{"compound": "Si(100)-(2×1), with one NH2 and one H on each dimer, and every NH2 on the same side of the row", "system": "band of the scissor of NH2 bonded to Si (3 modes per cell) at the reacting site before the step N-H* + SiMe3(NMe2) → N-SiMe3* + HNMe2, 1.2 nm² cell", "method": "r2SCAN+rVV10", "intensity-weighted ⟨ν̃_harm⟩ [1/cm]": 1567, "harmonic wavenumber with deuterium substituted for hydrogen [1/cm]": 1161}
{"compound": "amorphous SiO2 with 4.1 OH per nm²", "system": "band of the antisymmetric Si-Cl stretch of Cl bonded to Si (mixed with the motion of the slab's own bonds; the higher in wavenumber of 2 such; one mode per cell) at the reacting site after the step O-H* + SiCl4 → O-SiCl3* + HCl, 1.5 nm² cell", "method": "r2SCAN+rVV10", "remark": "such values missed their lab check in r2SCAN+rVV10; one small patch, and a learned potential made the glass; the product may have lower forms; less sure, as it couples to atoms that were held", "harmonic vibrational wavenumber ν̃ [1/cm]": 632, "harmonic wavenumber with deuterium substituted for hydrogen [1/cm]": 632}
{"compound": "β-Si3N4", "space_group": "P63/m", "system": "B on Si's site next to P on Si's site, charge 0, C1 symmetry, local vibrational mode: the 2nd highest of 6, mostly of atoms other than the defect's P and B, in a phonon gap", "method": "RPBE at r2SCAN's lattice", "remark": "its lab check passed, but had no case like this", "ω_harm [1/cm]": 819}
{"compound": "adsorbate-free monoclinic HfO₂(-111)", "system": "band of the antisymmetric deformation of CH3 bonded to N (the lower in wavenumber of 2 such; 2 modes per cell) at the reacting site after the step SiMe3(NMe2) → SiMe3* + NMe2*, 1.3 nm² cell", "method": "rev-vdW-DF2", "remark": "such values missed their lab check in r2SCAN+rVV10; the product may have lower forms", "intensity-weighted ⟨ν̃_harm⟩ [1/cm]": 1424}
{"compound": "α-Al₂O₃", "system": "Ca substituting for Al complexed with C substituting for Al, charge -2, C1 symmetry, local vibrational mode: the 2nd highest of 2, mainly a stretch of O-C", "method": "HSE06 at r2SCAN's lattice", "remark": "its lab check passed, but had no case like this", "ω_harm [1/cm]": 1093}
{"compound": "(NH₂ + H)/AlN(10-10) at full coverage (one NH₂ atop each surface Al, one H atop each surface N)", "system": "band of the bend of NH bonded to Al and Hf (the lower in wavenumber of 2 such; one mode per cell) at the reacting site after the step N-H* + HfCl4 → N-HfCl3* + HCl, 0.9 nm² cell", "method": "HSE06-D3(BJ)", "remark": "the product may have lower forms", "harmonic vibrational wavenumber ν̃ [1/cm]": 772}